* SrPtIn₃ (space group #107): DFT (r2SCAN) reflection dip wavelength λ_dip 390 nm, reflectivity at the dip 47 %
* Cu₆ScO₈ (space group #225): DFT (r2SCAN) reflection dip wavelength λ_dip 650 nm, reflectivity at the dip 18 %
* YZnIn (space group P63mc): DFT (r2SCAN) reflection dip wavelength λ_dip 410 nm, reflectivity at the dip 46 %
* PtSc₄Se₂S (space group #10): DFT (r2SCAN) reflection dip wavelength λ_dip 410 nm, reflectivity at the dip 21 %
* Sc₂HfPt₃Ge₃ (space group #38): DFT (r2SCAN) reflection dip wavelength λ_dip 410 nm, reflectivity at the dip 41 %
* Sr5AgIn4 (space group P4/mmm): DFT (r2SCAN) reflection dip wavelength λ_dip 530 nm, reflectivity at the dip 53 %
* BaSrRu₂Si₂ (space group #99): r2SCAN+rVV10 reflection dip wavelength λ_dip 700 nm, reflectivity at the dip 26 %
* Ti₃NbPd₂ (space group #123): DFT (r2SCAN) reflection dip wavelength λ_dip 400 nm, reflectivity at the dip 47 %